DFT results

Cu(NO3)2 [Pmn21], N and O on each other's sites, charge: 0 by r²SCAN (remark: ends as another defect, in which an exchanged atom lies far from the site that it was given) → close anti-site pair energy 4.23 eV
orthorhombic Nb14S5 [No. 62], Nb/S site exchange, charge: 0 by r²SCAN → close anti-site pair energy 1.88 eV
cubic Y3AlN [No. 221], Al/Y site exchange, charge: 0 by r²SCAN → close anti-site pair energy 5.30 eV
B3 BeS, Be/S site exchange, charge: 0 by r²SCAN (remark: ends as another defect, in which an exchanged atom lies far from the site that it was given) → close anti-site pair energy 11.08 eV